Simulation summary

Calculations on a Ti atom (in I3Ti; bonded to 3 I, and to 2 O of the surface) of reacted TiI4 (split into I3Ti (on Hf and O) and I (on Hf)) on bare monoclinic HfO2(-111) (coverage 0.76 per nm²) with r2SCAN+rVV10 (remark: other products may be lower) yield a shortest bond length Ti-I of 2.64 Å, a longest bond length Ti-I of 2.93 Å, a shortest bond length Ti-O (to the surface) of 1.76 Å, a longest bond length Ti-O (to the surface) of 1.85 Å and a height above the adsorbate-free surface's top heavy atom of 1.3 Å.